TaW5Mo2 (space group I4/mmm) by r2SCAN -> N(E) within ~0.2 eV of EF 0.428 states/eV per atom
IrRhZnAl (space group F-43m), (110) biaxial strain, ε = -1.6% by PBEsol -> N(E) within ~0.2 eV of EF 0.247 states/eV per atom, average electron speed at the Fermi level 9.141 10⁵ m/s, strain energy per atom 9.559 meV atom⁻¹, average in-plane stress (tensile positive) -7.514 GPa